Simulation summary

a layer of sphalerite-structure SiC 11 micrometres thick containing 7 × 10¹⁵ dopants per cubic centimetre was studied in VASP (PBE), where its breakdown voltage VB equals 490 V, its critical electric field equals 1.09 MV/cm and its field strength for an electron impact ionisation rate of 10⁴ per cm equals 1.08 MV/cm.

Within Quantum ESPRESSO (PBE), a 14 µm thick 3C-C layer with a doping concentration of 2 × 10¹⁵ cm⁻³ is found to have a breakdown voltage VB of 2780 V and an electron drift velocity at breakdown of 1.72 10⁷ cm/s.